DFT results

Calculations on half-Heusler IrZrAs (at 300 K) with DFT-r2SCAN yield a frequency at 50% cumulative lattice thermal conductivity of 66 cm^-1 and a frequency at 90% cumulative lattice thermal conductivity of 145 cm^-1. Calculations on free carriers (electrons) in rhombohedral Sr₂NH [R3̄m] with r2SCAN + SOC yield a thermoelectric power at room temperature and a carrier density of 1e+18 cm⁻³ of -550 μV/K, a thermoelectric power at room temperature and a carrier density of 1e+19 cm⁻³ of -354 μV/K, a thermoelectric power at room temperature and a carrier density of 1e+20 cm⁻³ of -170 μV/K and a thermoelectric power at room temperature and a carrier density of 1e+21 cm⁻³ of -54 μV/K.